DFT results

WCr₃O₁₂ in Pm, ε_biax = +2.4% in the (001) plane by rev-vdW-DF2 → cell length a 4.140 angstrom, unit cell dimension b 3.606 angstrom, c lattice constant 13.05 angstrom, crystallographic density Dx 4.531 g/cm3, average nearest-neighbour interatomic distance 1.693 angstrom, shortest Cr–neighbor distance in the first coordination shell 1.576 angstrom
Ga2AsCl in Pmn21 by PBEsol → cell length a 3.945 angstrom, unit cell dimension b 5.708 angstrom, c lattice constant 9.238 angstrom, crystallographic density Dx 3.989 g/cm3, average nearest-neighbour interatomic distance 2.426 angstrom, shortest Cl–neighbor distance in the first coordination shell 2.488 angstrom
RbPbBr₃ in Pm-3m, P = 2 GPa by LDA → cell length a 5.621 angstrom, crystallographic density Dx 4.978 g/cm3, average nearest-neighbour interatomic distance 3.043 angstrom
TlIn₂P₃ in P3m1 by PBEsol → cell length a 4.188 angstrom, c lattice constant 10.26 angstrom, crystallographic density Dx 5.617 g/cm3, average nearest-neighbour interatomic distance 2.554 angstrom, shortest P–neighbor distance in the first coordination shell 2.543 angstrom, maximum first-shell bond length around phosphorus 2.598 angstrom
GeSi₄C₅ in I-4m2, ε_biax = +1.6% in the (001) plane by PBE → cell length a 3.178 angstrom, c lattice constant 21.86 angstrom, crystallographic density Dx 3.686 g/cm3, average nearest-neighbour interatomic distance 1.921 angstrom, shortest Ge–neighbor distance in the first coordination shell 1.982 angstrom, maximum first-shell bond length around germanium 1.982 angstrom
Cs₂Fe₂As₂O₇ in Imm2 by PBE+U → cell length a 5.741 angstrom, unit cell dimension b 10.10 angstrom, c lattice constant 9.569 angstrom
zinc-blende GeC by PBEsol → cell length a 4.564 angstrom, crystallographic density Dx 5.915 g/cm3, average nearest-neighbour interatomic distance 1.976 angstrom, shortest Ge–neighbor distance in the first coordination shell 1.976 angstrom, maximum first-shell bond length around germanium 1.976 angstrom
δ′-NbN by PBE → cell length a 2.983 angstrom, c lattice constant 5.564 angstrom, crystallographic density Dx 8.283 g/cm3, average nearest-neighbour interatomic distance 2.214 angstrom, shortest N–neighbor distance in the first coordination shell 2.214 angstrom, maximum first-shell bond length around nitrogen 2.214 angstrom; vs measured: a = 2.968, c = 5.548 Å (hexagonal); NbN (phase not stated): density 8470 kg/m³
TaW₃Mo₂N₆ in P3m1 by r²SCAN → cell length a 2.879 angstrom, c lattice constant 17.25 angstrom, crystallographic density Dx 13.52 g/cm3, average nearest-neighbour interatomic distance 2.181 angstrom, shortest Mo–neighbor distance in the first coordination shell 2.208 angstrom, maximum first-shell bond length around molybdenum 2.240 angstrom
Cu2FeNiO4 in P2/c by PBE+U → cell length a 5.995 angstrom, unit cell dimension b 6.089 angstrom, c lattice constant 5.271 angstrom, lattice angle β of the conventional cell 107.1 deg
BaY₂MnO₅ in Immm, +1.6% [100] uniaxial strain by PBEsol → cell length a 3.817 angstrom, unit cell dimension b 5.732 angstrom, c lattice constant 11.35 angstrom, crystallographic density Dx 6.019 g/cm3, average nearest-neighbour interatomic distance 2.206 angstrom, shortest Y–neighbor distance in the first coordination shell 2.211 angstrom
Pt₂Ni₂GeSi₃ in Pm by PBEsol → cell length a 5.399 angstrom, unit cell dimension b 3.517 angstrom, c lattice constant 5.801 angstrom, crystallographic density Dx 10.02 g/cm3, average nearest-neighbour interatomic distance 2.372 angstrom, lattice angle β of the conventional cell 90.51 deg
FeRh₄Ge₃ in Pbam by PBE → cell length a 5.579 angstrom, unit cell dimension b 10.30 angstrom, c lattice constant 3.955 angstrom
Ga2Te5 in I4/m by PBEsol → cell length a 7.870 angstrom, c lattice constant 6.811 angstrom, crystallographic density Dx 6.120 g/cm3, average nearest-neighbour interatomic distance 2.703 angstrom; vs measured: a = 7.913, c = 6.848 Å (tetragonal), density 5.85 g/cm³ (tetragonal)
Ga₂AlPSb₂ in P3m1, ε_biax = +0.75% in the (0001) plane by r²SCAN → cell length a 4.224 angstrom, c lattice constant 10.27 angstrom, crystallographic density Dx 4.611 g/cm3, average nearest-neighbour interatomic distance 2.518 angstrom, shortest Sb–neighbor distance in the first coordination shell 2.618 angstrom, maximum first-shell bond length around antimony 2.666 angstrom
GeBi₂Te₄ in I-4m2 by PBE → cell length a 6.230 angstrom, c lattice constant 12.27 angstrom, crystallographic density Dx 6.979 g/cm3, average nearest-neighbour interatomic distance 3.056 angstrom; vs measured: GeBi2Te4 (trigonal, R-3m): density 7.512 g/cm³ (calculated from X-ray cell)